Computed values

Compound & Case & Functional & Remark & I$_{IR}$ per cell (E ⊥ surface) [km/mol] \\
\hline
α-cristobalite SiO$_2$(101) with a single-silanol density of 4.9 nm⁻² & band of the bend of OH bonded to Hf and Si (one mode per cell) at the reacting site after the step O-Hf(OMe)3* + H2O → O-Hf(OH)(OMe)2* + MeOH (earlier: Hf(OMe)4 monomer binds at O-H and loses OMe as MeOH), cell area 1.6 nm² & GGA-PBEsol & not checked against measurements; the product may have lower forms & 33 \\